First-principles data

Within harmonic transition-state theory on r²SCAN+rVV10//rev-vdW-DF2, the reaction Si2Cl6* → 2 SiCl3* on Co/Si-terminated CoSi(100) precovered with 2.6 CH2CHCH2 per nm² (1.17 nm² cell) (remark: the same calculation in rev-vdW-DF2 missed its lab check on clean surfaces' barriers; it may split as it lands; the slab's lower magnetic state isn't used; may be too fast, as any rise to the separated fragments isn't counted) is found to have a log10 k_fwd (s⁻¹) at 200 °C of -4.5, a log10 k_fwd (s⁻¹) at 300 °C of -1.4 and a log10 k_fwd (s⁻¹) at 400 °C of 0.7.
Within RPBE//rev-vdW-DF2, the reaction Ni(CH2CHCH2)(Cp)* → Ni(cyclo[CCHCHCHCH])(CH2CHCH2)* + H* on Ni/Si-terminated NiSi(111) precovered with 1.9 (Cp) per nm² (1.54 nm² cell) (remark: the clean surface's cell may differ in width; it binds differently on the clean surface) is found to have a coverage-induced shift of the transition-state energy from its clean-surface value, both relative to the gas phase of 0.46 eV.
Within PBEsol ΔSCF on r²SCAN+rVV10 geometries, a surface Zn atom (bonded to 3 O, and to Br of the adsorbate; level with the adsorbate-free surface's top heavy atom; Zn-O 1.89 to 1.99 Å, Zn-adsorbate Br 2.59 Å) beside reacted HBr (split into Br (on Zn) and H (on O)) on clean wurtzite ZnO(10-10) (coverage 0.75 per nm²) (remark: its lab check passed, but had no case like this; its calibration, in a metal, may not carry over; other products may be lower) is found to have a binding energy Eb of the zinc 2p3/2 level with respect to the vacuum level of the surface without adsorbates (calibrated to one measured line) of 1026.35 eV.
An ordered monolayer of the thiol C2H6S (R-SH → RS* + ½ H2, R = ethyl) on bare Pt(111) (4.28 molecules per nm², 2 per cell) was studied in BEEF-vdW on rev-vdW-DF2 geometries (remark: not checked against measurements), where its per-molecule reaction energy ΔEr (from the uncoated surface and gaseous reactant, ΔEr < 0 favorable) equals -1.13 eV and its bare-substrate work function equals 5.92 eV.
Al(CH₃)* → Al* + CH₃* on the Al-terminated NiAl(100) surface was studied in rev-vdW-DF2 (remark: this method puts whole depositions too far uphill), where its reaction energy for separately adsorbed reactants and products equals -0.22 eV.
Ag on Ge's site in diamond-cubic Ge in Fd-3m (at the measured lattice, charge -2, spin 1/2, about Cs symmetry, nucleus: Ge with 4 Ge at 2.44 to 2.46 Å, 2.44 Å from the atom with the most spin, mean of 2 alike) was studied in DFT-HSE06 (remark: probably depends on the cell's size; sensitive to the k-mesh; the isotropic part lacks core polarization), where its ⁷³Ge A-tensor principal component with the smallest absolute value equals -4.17 MHz, its principal HFCC A(⁷³Ge), intermediate in magnitude equals -4.76 MHz and its germanium-73 hyperfine interaction along the principal axis of strongest coupling equals -8.93 MHz.
Within HSE06 ΔSCF on r²SCAN+rVV10 geometries, a Si atom (in SiH3; bonded to 3 H, and to O of the surface) of reacted SiH3Cl (split into SiH3 (on O) and Cl (on Hf)) on amorphous HfO₂ with 6.7 OH groups/nm² (coverage 0.84 per nm²) (remark: its lab check passed, but had no case like this; one small patch, and a learned potential made the glass; other products may be lower) is found to have a binding energy Eb of the silicon 2p3/2 level with respect to the vacuum level of the surface without adsorbates (calibrated to one measured line) of 105.90 eV.
Within RPBE//rev-vdW-DF2, CH₃CH(CH₂)CH₃* → CH₃C(CH₂)CH₃* + H* on Al-terminated Al₃Ta(110) with 17.2 Al/nm² preadsorbed (1.4 nm² cell) (remark: the surface itself rearranges) is found to have an activation barrier relative to the adsorbed reactant of 1.19 eV.
Within r²SCAN+rVV10, monolayer In₂Te₃ in the α-In₂Se₃ structure (in a form with sixfold metals and the middle anion centred (AbCaB), on the polar form's lattice) (remark: not checked against measurements) is found to have a relative energy with respect to the polar structure of 196.04 meV per 5-atom cell.
A Fe interstitial defect in Hf1 O4 Si1 in I4₁/amd was studied in r²SCAN with HSE06 band edges (remark: a lower state may be missing; less sure for a partly filled d or f shell; an unsure finite-size correction; the host's gap may be too narrow), where its (3+/2+) thermodynamic transition level above the valence band edge equals 1.72 eV and its (3+/2+) thermodynamic transition level below the conduction band edge equals 5.52 eV.
Within RPBE//rev-vdW-DF2, the reaction CH3CH2CH2CH2* → CH3CH2CH2CH* + H* on Si-terminated HfSi(210) (axes b < c < a) is found to have an activation barrier relative to the adsorbed reactant of 0.83 eV.
Mo at the Ti position in Si2 Ti1 in Cmcm (rich limits set by the pure elements or spontaneous vacancies, ignoring other compounds) was studied in PBEsol on r²SCAN geometries (remark: not checked against measurements), where its defect formation energy of dissolved Mo, Ti-rich chemical potentials, bulk Mo reference equals 1.29 eV and its defect formation energy of dissolved Mo, Si-rich chemical potentials, bulk Mo reference equals -0.73 eV.